DFT results

Formula; Space group; System; Method; Result
TiN (titanium nitride); Fm-3m, No. 225; ordered alloy formed by replacing 1 out of every 8 Ti atoms with Nb, neutral Ti7NbN8 cell of symmetry Fm-3m, in tension along [100], other stresses relaxed; r2SCAN; "strain energy (at 1% tensile strain) 1.7 meV/atom; strain energy (at 2.5% tensile strain) 9.8 meV/atom; strain energy (at 5% tensile strain) 35.5 meV/atom; strain energy (at 7.5% tensile strain) 72.7 meV/atom; strain energy (at 10% tensile strain) 117.5 meV/atom; strain energy (at 12.5% tensile strain) 165.9 meV/atom"
W; Im-3m, No. 229; ordered alloy formed by replacing 1 out of every 16 W atoms with Sn, uncharged W15Sn ordered cell, symmetry Pm-3m, pulled along [100] under uniaxial stress; r2SCAN; "strain energy (at 15% tensile strain) 248.8 meV/atom; strain energy (at 17.5% tensile strain) 304.7 meV/atom; strain energy (at 20% tensile strain) 357.1 meV/atom"